First-principles data

r²SCAN+U run on Pt2VO6 (C2/m, no. 12) finished: modulus of rigidity = 70 GPa, modulus of elasticity = 186 GPa
r²SCAN+rVV10 run on K2ReN3 (Cmcm) finished: bulk modulus B = 43 GPa
r²SCAN+rVV10 run on Tl2ZnSiTe4 (I-42m, no. 121) finished: modulus of rigidity = 16 GPa, modulus of elasticity = 40 GPa
DFT-HSE06 run on Tl4O3 (P21/m, no. 11), carriers: both finished: smallest HSE06 direct gap between the first and second conduction bands near the band edge = 0.04 eV, minimum direct CB1–CB2 splitting near the CBM (HSE06, up to 5 eV) = 0.04 eV, smallest eigenvalue of the HSE06 hole effective mass tensor = 0.71 m0, HSE06 hole effective mass along the heaviest direction = 0.96 m0, valence-band DOS effective mass md* from HSE06 = 1.30 m0, assured hole density-of-states effective mass (HSE06) = 1.22 m0
r²SCANh run on paraelectric lithium tantalate finished: electronic part of the relative permittivity (εel) = 4.63, frequency of the lowest-lying optic mode at the zone centre = -175 cm^-1, maximum zone-center phonon frequency with LO-TO splitting = 932 cm^-1; vs expt.: LiTaO3 (R3c): electronic permittivity 4.527 (single crystal, along c, 300 K, polarized infrared reflectivity)
DFT-HSE06 run on ordered Hf0.5Zr0.5S3 (Pm, no. 6) finished: HSE06 conduction-band complexity factor = 3.1, minimum eigenvalue of the electron effective mass tensor at the HSE06 level = 0.30 m0, me* (HSE06, heaviest direction) = 24.02 m0, smallest HSE06 direct gap between the first and second conduction bands near the band edge = 0.65 eV, assured HSE06 conduction-band complexity factor = 3.1, assured DOS mass md* for electrons from HSE06 = 1.52 m0
r²SCANh run on GaVO4 (C2/m) finished: total magnetic moment per atom = 0.00 μ_B/atom
r²SCAN+U run on BaCu2O2 (I41/amd) finished: ΔEf = -1.57 eV/atom
DFT-r2SCAN run on BaOs2Ir2B4 (P-4, no. 81) finished: total magnetic moment per atom = 0.00 μ_B/atom
DFT-r2SCAN run on monoclinic Lu2O3 (C2/m), (20-1) surface finished: γ_surf = 0.96 J/m2
DFT-r2SCAN run on CaSnN2 (Fd-3m, no. 227) finished: ΔEf = -0.60 eV/atom
DFT-r2SCAN run on La2HfTiO4N2 (Pc, no. 7) finished: bulk modulus B = 175 GPa
DFT-r2SCAN run on Lu2Sc3O7 (C2/m) finished: D_calc = 7.17 g/cc, formation energy with respect to competing phases = 31 meV per atom, energy of cohesion = 7.11 eV/atom, Fermi-level density of states = 0.10 per eV per atom
r²SCAN's bands fitted to HSE06's (with spin-orbit coupling) run on AgScTe2 (P63mc, no. 186), temperature: 900, bands: hse06, carriers: holes, doping: 19 finished: Eg of the adopted band structure in HSE06 with spin-orbit interaction = 0.82 eV
DFT-r2SCAN run on AlZr8N7 (P63/mmc, no. 194) finished: ΔEf = -1.76 eV/atom
DFT-r2SCAN run on BaTeF (Cmce, no. 64) finished: ΔEf = -2.75 eV/atom
r²SCAN+DMFT at 600 K with a fixed double counting, paramagnetic, with an assumed rate for phonons run on TiMnCo4Zn2 (P4/mmm, no. 123), double counting: fixed, bands: r2scan, kelvin: 600 (remark: sensitive to the assumed scattering) finished: paramagnetic-state thermoelectric power at 600 K from dynamical mean-field theory = -2 uV/K
DFT-r2SCAN run on Mg3Zr9C2N10 (Cmmm, no. 65) finished: modulus of rigidity = 178 GPa, modulus of elasticity = 427 GPa
DFT-HSE06 run on IO2F (iodyl fluoride) (Pca21, no. 29) finished: calculated energy gap = 4.59 eV
DFT-r2SCAN run on Sc3Zr2N4 (R-3m, no. 166) finished: ΔEf = -1.87 eV/atom
DFT-r2SCAN run on (110)-oriented RhGa5 surface (I4/mcm, no. 140) finished: γ_surf = 0.83 J/m2
DFT-HSE06 run on PbTh7O16 (Fm-3m, no. 225) finished: D_calc = 10.12 g/cc, formation energy with respect to competing phases = 64 meV per atom
r²SCAN+rVV10 run on C2O2F6 (C2, no. 5) finished: D_calc = 2.35 g/cc, formation energy with respect to competing phases = 153 meV per atom, energy of cohesion = 4.23 eV/atom
DFT-r2SCAN run on MgNi3O6 (Cmmm) finished: total magnetic moment per atom = 0.00 μ_B/atom
DFT-r2SCAN run on Li6BeO4 (Pmmn, no. 59) finished: bulk modulus B = 89 GPa
DFT-r2SCAN run on LiVO3 (lithium metavanadate) (C2/c, no. 15) finished: bulk modulus B = 20 GPa
DFT-r2SCAN run on (01-13)-oriented Ba2LaAs2Br surface (P-3m1, no. 164) finished: γ_surf = 0.42 J/m2
DFT-r2SCAN run on K6AlO3 (P-1, no. 2) finished: bulk modulus B = 6 GPa
strained cells' levels (r²SCAN, without spin-orbit coupling) run on HgTe6 (C2, no. 5) finished: electron DP constant = 1.6 eV
r²SCAN+rVV10 run on InAlSe3 (R3m) finished: cell volume per atom = 25.4 Å3/atom
crystal optics for second-harmonic generation (r²SCAN's bands, shifted to HSE06's gap) run on Pb2ZrTiO6 (PZT 50/50) (R3m, no. 160), wavelength: 1064 finished: walk-off angle along the optimal phase-matching direction at 1064 nm = 0.8 degrees, optical anisotropy Δn (1064 nm) = 0.086, shortest phase-matching SHG output wavelength = 524 nm
DFT-r2SCAN run on Sc2SeS (P63/mmc), (10-12) surface finished: γ_surf = 1.08 J/m2